mBJ predicts that Ga(C) (2-fold site) in rhombohedral B4C [R-3m] (1-in-12 replacement) (remark: doubtful) has a total magnetic moment per cell of 0.481 μ_B and a largest local magnetic moment (spin contribution) of 0.082 μ_B. DFT-PBE predicts that an AuCdSn2(10-10) slab [P-3m1] (film thickness 7.8 Å) has a work function of 4.12 eV. RPBE gives an ordered ZnS0.6Se0.4(11-20) slab [R3m] (film thickness 3.9 Å) an ionization potential (IP) of 6.06 eV. PET-MAD-S 1.6 (machine-learned potential) predicts that HfTiV4H8 [I-4] has an enthalpy of formation of -0.28 eV/atom. DFT (LDA) predicts that a PtNiGeSi(110) slab [Pmc2_1] (film thickness 9.1 Å) has a work function of 4.95 eV. DFT-PBEsol predicts that a Mn2ZnAl(110) slab [P4/mmm] (film thickness 5.7 Å) has a work function of 4.40 eV. DFT-r2SCAN gives a CaMgGe(110) slab [F-43m] (film thickness 9.6 Å) an ionization potential (IP) of 3.67 eV. DFT-r2SCAN gives the (100) surface of TiW [Cmmm] (6.3 Å film) (remark: doubtful: it includes the strain energy of another functional's geometry) a surface energy σ of 2.90 J/m^2.